We ran DFT (r2SCAN) on rhombohedral Li8Ba2Cd9 in R-3m, no. 166 (no spin) and found that its formation energy is -0.24 eV atom⁻¹.
We ran DD-r2SCANH with spin-orbit coupling on orthorhombic SrLaO2I in Cmcm, no. 63 and found that its difference between the lowest direct and fundamental band gaps (E_dir − Eg) in DD-r2SCANH is 0.05 eV.
We ran DFT (r2SCAN) on trigonal Ti16Ge7C6 in P3m1, no. 156 and found that its density is 5.51 g/cm³, its energy above the lowest-energy combination of other phases is 143 meV per atom, its atomization energy per atom is 5.85 eV atom⁻¹ and its total DOS at the Fermi energy is 0.54 per eV per atom.
When hexagonal NaPb3 in P63/mmc, no. 194 is calculated with DFT-LDA, the formation energy is -0.12 eV atom⁻¹.
When tetragonal RuIrVO6 in P42nm, no. 102 is calculated with DFT (r2SCAN), the formation energy is -1.57 eV atom⁻¹.
We ran r2SCAN+rVV10 on tetragonal Co2I3Cl in P42nm, no. 102 and found that its total magnetic moment per atom is 0.00 Bohr magnetons per atom.
We ran r2SCAN+U on orthorhombic LiCr2O4 in Pmc21, no. 26 and found that its formation energy is -2.27 eV atom⁻¹.
We ran PBEsol, at 300 K with vibrations on orthorhombic ScRe3OsSi2 in Amm2, no. 38 and found that its vibrationally corrected PBEsol equilibrium volume at 300 K is 15.32 Å^3/atom.
When hexagonal BaZnTl in P63/mmc, no. 194 is calculated with DFT (r2SCAN), the incompressibility is 31 GPa.
We ran r2SCAN fit to orders, mean field on SrFe2O4 in Ama2 (transition: Néel) and found that its mean-field Néel temperature T_N from energy mapping is 1815 K.
We ran DFT (PBE) on NaTiSi2O6 pyroxene in C2/c, no. 15 and found that its theoretical band-gap energy is 0.18 eV.
When triclinic Cu3V2F12 in P-1, no. 2 is calculated with r2SCAN+U, the maximum on-site magnetic moment is 1.29 μB, the saturation magnetization is 0.06 T and the magnitude of the spin polarization at the Fermi level is 100 %.